DFT results

## AlCrS₃ (Pnma), for T = 600 K
r²SCAN results
a-axis lattice thermal conductivity of a single 100 nm grain: 2.5 W/m·K
κ_L ∥ b (within one 100 nm grain): 14 W/m·K
lattice contribution to the thermal conductivity along c within one grain of size 100 nm: 2.8 W/m·K

## SrLa2Se4 (I-42d), holes
HSE06 with spin–orbit coupling results
peak thermoelectric power factor per relaxation time at 300 K for a thermopower magnitude of 100 μV/K or more: 7.8 ×10¹⁰ W/(m K² s)

## MgO₂ (Pa3̄), holes
r2SCAN with spin–orbit coupling results
maximum PF/τ at 300 K: 23 ×10¹⁰ W/(m K² s)
maximum PF/τ at 600 K: 44 ×10¹⁰ W/(m K² s)
maximum PF/τ at 900 K: 53 ×10¹⁰ W/(m K² s)

## TiAuAl (P63/mmc)
r²SCAN results
pressure coefficient of the highest-frequency mode: 3.9 cm-1/GPa
mode Grüneisen parameter γ(ω_max): 1.53
lowest mode Grüneisen parameter γ_i, excluding modes below 50 cm-1: 1.29
bulk modulus: 134 GPa

## SrZr₄Se₈ (R3̄m)
r²SCAN results
free-carrier plasma frequency: 2.7 eV
v_F,rms: 0.46 ×10⁶ m/s
total DOS at the Fermi level (both spins): 0.38 per eV per atom
total e–ph coupling constant: 0.48
transport electron-phonon coupling constant: 0.75
energy below which phonons contribute 50% of the transport coupling constant λ_tr: 9.5 meV

## Mg₅ZnN₄ (Pmmn), for T = 300 K
r²SCAN results
cutoff frequency for 50% of the phonon heat transport in 100 nm grains: 102 1/cm
cutoff frequency for 90% of the phonon heat transport in 100 nm grains: 352 1/cm

## Li₂EuGeS₄ (I4̄2m)
r²SCAN results
√⟨u_c²⟩ of S at 298 K: 0.109 Å
rms displacement of S perpendicular to c at 298 K: 0.098 Å

## Li₄RuH₆ (R3̄c), for T = 300 K
r²SCAN results
frequency at which the normalised accumulated lattice thermal conductivity reaches 50%: 76 1/cm
frequency at which the normalised accumulated lattice thermal conductivity reaches 90%: 148 1/cm